First-principles data

Compound & Space group & System & Functional & Remark & Result \\
\hline
MoSi2 & No. 139 & Ta diffusing by the vacancy mechanism, Mo-substitutional, in a pair with V_Mo, rich limits at Δμi = 0 or zero vacancy formation energy, whichever is reached first, without other compounds & RPBE on r²SCAN geometries & the same calculation in r2SCAN missed its lab check; may not be converged with the cell's size; a structure wasn't relaxed in its final electronic state; an upper bound; diffusion in real samples may be far faster & Q with thermal equilibrium vacancies (Mo-rich limit) 9.43 eV; Q with thermal equilibrium vacancies (Si-rich limit) 8.05 eV \\
NiAl & No. 221 & Fe diffusing by the vacancy mechanism, Ni-substitutional, in a pair with V_Ni, rich limits at Δμi = 0 or zero vacancy formation energy, whichever is reached first, without other compounds & PBEsol on r²SCAN geometries & the same calculation in r2SCAN missed its lab check; an upper bound; diffusion in real samples may be far faster & Q with thermal equilibrium vacancies (Ni-rich limit) 4.04 eV; Q with thermal equilibrium vacancies (Al-rich limit) 2.92 eV \\
TaN & No. 187 & Ru diffusing by the vacancy mechanism, Ta-substitutional, in a pair with V_Ta, rich limits at Δμi = 0 or zero vacancy formation energy, whichever is reached first, without other compounds & r2SCAN & this method missed its lab check; diffusion in real samples may be far faster & Q with thermal equilibrium vacancies (Ta-rich limit) 6.01 eV; Q with thermal equilibrium vacancies (N-rich limit) 3.35 eV \\